Computed values

amorphous HfO2 with 6.7 OH per 100 Å², then with 5.0 OH per 100 Å² replaced by Cl, recoil ejection of Cl from the surface, single recoil event of 7.69 eV, Cl knocked outward at 0° to the surface normal, starting 2.01 Å below the highest atom, 3 Cl-Hf bonds to the substrate, 1.19 nm² supercell at 0 K / r²SCAN molecular dynamics (remark: the fragment may still share charge with the slab where its flight was stopped; a learned potential made the glass) / kinetic energy of the chlorine atom's motion normal to the surface at 8.38 fs into the trajectory: 6.95 eV / kinetic energy of the chlorine atom's motion normal to the surface at 17.32 fs into the trajectory: 5.68 eV / kinetic energy of the chlorine atom's motion normal to the surface at 26.32 fs into the trajectory: 4.57 eV / kinetic energy of the chlorine atom's motion normal to the surface at 36.82 fs into the trajectory: 3.64 eV / kinetic energy of the chlorine atom's motion normal to the surface at 48.82 fs into the trajectory: 2.97 eV / kinetic energy of the chlorine atom's motion normal to the surface at 62.32 fs into the trajectory: 2.49 eV